compound; space group; case; theory; result
W3Ge2Si4; Fmm2; -; GGA-PBEsol; near-Fermi-level density of states (DOS, window half-width ≈ 0.4 eV) 0.182 states/eV per atom
In5GaN6; P3m1; neutral N vacancy (VN) (site 6 of 6), 36-atom cell; GGA-PBE; "average outward displacement of the defect's nearest neighbors -0.063 Å; greatest distance moved by any host atom 0.093 Å"